Compound  Case  Method  Remark  Lowest of the three principal elastic dipole components, charge +1, Fermi level pinned to the VBM (positive = lattice dilation) [eV]  Second-largest principal value of the elastic dipole tensor Pij at q = +1 with the Fermi level at the valence band edge (positive sign for expansion) [eV]  P1 in the +1 charge state for EF = Ev (elastic dipole principal values ordered P1 ≥ P2 ≥ P3, positive for dilatation of the crystal) [eV]
α-GaN  Cu at the Ga position (CuGa), ground-state configuration in each charge state  DFT-r2SCAN  not checked against measurements  -1.2  1.2  1.2